1. AlInN₂ (Cm, no. 8): PW91 (remark: doubtful: it includes the strain energy of another functional's geometry) heat of formation -0.65 eV per atom
2. WMoTe₄ (C2/m, no. 12): LDA (remark: doubtful: it includes the strain energy of another functional's geometry) heat of formation -0.18 eV per atom
3. Ge₁₈SnSi (Cm, no. 8): LDA heat of formation 0.02 eV per atom
4. GaAlN2 (R3m): PET-MAD-S 1.6 (machine-learned potential) heat of formation -1.15 eV per atom
5. BaCuTeF (P4/nmm, no. 129): MS2 (remark: doubtful: it includes the strain energy of another functional's geometry) heat of formation -1.91 eV per atom
6. Au₂P₃ (C2/m, no. 12): LAK (remark: doubtful: it includes the strain energy of another functional's geometry) heat of formation -0.15 eV per atom [experiment: formation enthalpy = -24.1 kcal/mol, or -0.209 eV/atom (single crystal, 298 K)]
7. Sn₂Si₃CGe₄ (Cm, no. 8): optB88-vdW heat of formation 0.25 eV per atom
8. Ga3As2Sb (Imm2): PBE heat of formation -0.27 eV per atom
9. Hg₄TeSO₈ (P2, no. 3): r2SCAN+D3(BJ) heat of formation -0.88 eV per atom
10. InGa₅Se₆ (Cm, no. 8), two-dimensional crystal, 1 layer thick: LDA (remark: doubtful: it includes the strain energy of another functional's geometry) heat of formation -0.52 eV per atom
11. Bi₂InSbTeSe₅ (Cm, no. 8): PBE+D3(BJ) heat of formation -0.35 eV per atom
12. Ni₂GeSi (Pmm2, no. 25): PW91 (remark: doubtful: it includes the strain energy of another functional's geometry) heat of formation -0.28 eV per atom
13. NiCuAl (P3m1, no. 156): MACE-MPA-0 (machine-learned potential) heat of formation -0.16 eV per atom
14. rhombohedral GaF₃: LDA heat of formation -2.79 eV per atom [experiment: formation enthalpy = -1175 kJ/mol, or -3.045 eV/atom]
15. monoclinic InGaO₃: PBEsol heat of formation -1.78 eV per atom
16. HfZrTi2O8 (P2): PBEsol (remark: doubtful: it includes the strain energy of another functional's geometry) heat of formation -3.28 eV per atom